First-principles data

Within PBE+D3(BJ), an isolated sheet of WSSe (space group P-3m1) (1 ML) (remark: doubtful) is found to have an electron affinity (EA) of 3.23 eV.